[r2SCAN+rVV10] β-Si3N4(0001) with 6.0 F and 6.0 NH per nm² (remark: this level lies at the slab's back; a thin slab's edges, which may be those of its other face): E_CBM (vs. vacuum) = -1.60 eV
[a collision-limit estimate on PBE0-D3(BJ)] gas-phase reaction BMeF2 → BMeF + F (remark: not checked against measurements): upper-limit estimate of log10(k_∞ / s⁻¹) at T = 200 °C = -59.7, upper-limit estimate of log10(k_∞ / s⁻¹) at T = 300 °C = -46.2, upper-limit estimate of log10(k_∞ / s⁻¹) at T = 400 °C = -36.7